Simulation summary

| Compound | Case | Method | Bond length from Mo to the ligand's phenolic O [Å] | Shortest bond length from Mo to oxo [Å] | Longest bond length from Mo to oxo [Å] | Bond length from Mo to hydroxide [Å] |
|---|---|---|---|---|---|---|
| [MoO3(C6H5O)(OH)]2- (solvent: water) | distorted trigonal bipyramidal, singlet, ligand bound by 1 phenolic O; ligand, in any protonation state: phenolate | B3LYP-D4/C-PCM with no outer waters | 2.232 | 1.751 | 1.757 | 1.995 |